First-principles data

According to GGA-PBEsol, TaPd2 [Immm] has a calculated E_g of 0.00 eV.

According to HSE06+D3, XeF2 [I4/mmm] (at 2 GPa) has a calculated E_g of 4.36 eV.

According to PBE0, Cd2Zr3O8 [C2/m] has a calculated E_g of 5.56 eV.

Experimentally, ZrSe2 (phase not stated) has a band gap of 1.2 eV (single crystal, 298 K, indirect, E perpendicular to c, optical transmission). At the HISS level, ZrSe2 [R-3m] shows a calculated E_g of 1.21 eV.

According to DSH, CsNaCdSe2 [I-4m2] has a calculated E_g of 2.81 eV.

According to HSE, ordered AgInSe0.5S1.5 [C2] has a calculated E_g of 1.37 eV.

At the GGA-PBEsol level, Fr2SnCl4 [I4/mmm] shows a calculated E_g of 1.35 eV.

According to HSEsol, LaAg2Al2 [I4/mmm] has a calculated E_g of 0.00 eV.

According to mBEEF, BaBSe3 [P1] (same cell size and shape as BaBS3) has a calculated E_g of 1.46 eV.

At the SOGGA11 level, RbNbSe3 [Cmc21] (biaxial ε_∥ = +2%, (001) plane) (remark: doubtful: it relaxed to a cell whose proportions differ from the given one's by over 8%) shows a calculated E_g of 0.36 eV.

According to LDA, ordered MgS0.25Te0.75 [Pmn21] has a calculated E_g of 2.39 eV.

According to HSE, Au2AgSi [R-3m] has a calculated E_g of 0.00 eV.

At the HSE06+D3 level, Bi4Sb2Se3 [P-3m1] (same cell size and shape as Bi4As2Se3) shows a calculated E_g of 0.78 eV.

At the GGA-PBEsol level, Y2ScNa3O6 [C2/m] shows a calculated E_g of 4.34 eV.

According to HSE, Ca2PF [Pmmn] ((001) biaxial strain, ε_∥ = +3%, ε_⊥ = 0) has a calculated E_g of 2.04 eV.

At the HSE level, TaMo2S2Se4 [P3m1] shows a calculated E_g of 0.00 eV.

According to GGA-PBEsol, NiCd3O4 [Pmmm] has a calculated E_g of 0.00 eV.

Experimentally, unstrained MgTe (phase not stated) has a band gap of 3.5 eV (approximate value). At the HSE06+D3(BJ) level, MgTe [R-3m] (-2% uniaxial strain along [11-20]) shows a calculated E_g of 2.79 eV.

According to HSE03+SOC, Mo2GeSi3 [C2] (on the lattice of Ti2GeSi3) has a calculated E_g of 0.00 eV.

At the GW (G0W0 from r2SCAN) level, Na2YScS4 [P-3m1] shows a calculated E_g of 3.67 eV.

Experiment gives Zn4InGaO7 (amorphous) an optical gap of 2.85 eV (298 K, nominal target composition, film Zn content differs, Tauc plot). At the HSE level, Zn4InGaO7 [P63/mmc] (biaxial ε_∥ = -2.4%, (0001) plane) shows a calculated E_g of 2.77 eV.

According to HSE, CaGeAs2 [I-42d] has a calculated E_g of 1.12 eV.

According to HSE, K2TeSOF4 [Cm] has a calculated E_g of 3.54 eV.

At the HSE06+D3 level, ClF [P21/c] (at 3 GPa) shows a calculated E_g of 3.95 eV.